Calculated properties

## InGaZnO4 in a low-density amorphous state at 4.75 g/cm³, O atom (bonded to 1 Ga and 2 Zn; 3.75 Å from the defect) at an O vacancy (charge +2; the missing O was bonded to 1 In, 1 Ga and 1 Zn; nearest metals In at 2.3 Å, Zn at 2.4 Å, Ga at 2.7 Å, Zn at 2.9 Å and Zn at 3.5 Å)
r2SCAN results
remark: not checked against measurements; a learned potential made the glass; includes a lasting rearrangement of the glass; without the cell's charged background, about 0.2 eV higher per unit of positive charge; with the core hole its sign may differ
initial-state ΔBE(O 1s) vs. the O mean in the defect-free film: 0.10 eV
initial-state O 1s core-level binding energy shift relative to the same atom in the defect-free structure: -0.03 eV